## CsAuSe$_{3}$ [C2/c, no. 15], holes
HSE06 + spin-orbit coupling results
Seebeck coefficient at 300 K (doping 1e+18 per cm³): 506 μV/K
Seebeck coefficient at 300 K (doping 1e+19 per cm³): 311 μV/K
Seebeck coefficient at 300 K (doping 1e+20 per cm³): 137 μV/K
Seebeck coefficient at 300 K (doping 1e+21 per cm³): 65 μV/K